- SnPdAg2 (space group P3m1): DFT (PBEsol) lattice parameter a 3.061 Å, c 8.846 Å, ρ 10.20 g/cm^3, mean nearest-neighbour (NN) spacing 2.762 Å, shortest interatomic distance d_min 2.701 Å